First-principles data

Q: What does DFT-PBEsol give for CSc$_3$ in R$\bar{3}$m, #166 (remark: without LO-TO splitting)?
A: The highest zone-center phonon frequency is 484 cm-1.

Q: What does DFT-PBEsol give for InSb$_3$Se$_6$ in P2$_1$/m, #11 (remark: without LO-TO splitting)?
A: The highest zone-center phonon frequency is 207 cm-1.

Task: estimate the PET-MAD-S 1.6+D3(BJ) (machine-learned potential) result for LaOAt in P4/nmm (remark: without LO-TO splitting).
Answer: highest zone-center phonon frequency 421 cm-1

Task: estimate the DFT-PBEsol result for Ta2NiAl3 in P63/mmc (remark: without LO-TO splitting).
Answer: highest zone-center phonon frequency 552 cm-1

Q: What does PET-OMat-S (machine-learned potential) give for HfMn$_2$O$_8$W in Cmmm, #65 (remark: not the ground state; without LO-TO splitting)?
A: The highest zone-center phonon frequency is 776 cm-1.

Q: What does PET-OMat-S (machine-learned potential) give for NiCuAl2 in Fm-3m (remark: without LO-TO splitting)?
A: The highest zone-center phonon frequency is 303 cm-1.

Q: What does PET-MAD-S 1.6 (machine-learned potential) give for Mg$_2$Y$_3$ in P4/mmm, #123 (remark: without LO-TO splitting)?
A: The highest zone-center phonon frequency is 227 cm-1.

Q: What does MACE-MPA-0 (machine-learned potential) give for CoNi5Cu4 in P4/mmm (remark: without LO-TO splitting)?
A: The highest zone-center phonon frequency is 258 cm-1.

Q: What does DFT-PBEsol give for CoRhRu in I4mm, #107 (remark: without LO-TO splitting)?
A: The highest zone-center phonon frequency is 263 cm-1.

Task: estimate the MACE-MPA-0 (machine-learned potential) result for HfNbNiSi$_2$ in C2/m, #12 (remark: without LO-TO splitting).
Answer: highest zone-center phonon frequency 448 cm-1

Task: estimate the DFT-PBEsol result for Ca2GaAl2 in C2/m (remark: without LO-TO splitting).
Answer: highest zone-center phonon frequency 291 cm-1

Q: What does DFT-PBEsol give for PoRa in Fm$\bar{3}$m, #225 (remark: without LO-TO splitting)?
A: The highest zone-center phonon frequency is 70 cm-1.

Q: What does rVV10 give for Nb$_2$PtS$_4$Se$_2$ in C2/m, #12 (remark: without LO-TO splitting)?
A: The highest zone-center phonon frequency is 358 cm-1.

Task: estimate the PET-OMat-S (machine-learned potential) result for As$_2$GaNi$_7$ in I4/mmm, #139 (remark: without LO-TO splitting).
Answer: highest zone-center phonon frequency 285 cm-1

Task: estimate the PET-MAD-S 1.6 (machine-learned potential) result for STi$_3$ in Cmcm, #63 (remark: without LO-TO splitting).
Answer: highest zone-center phonon frequency 380 cm-1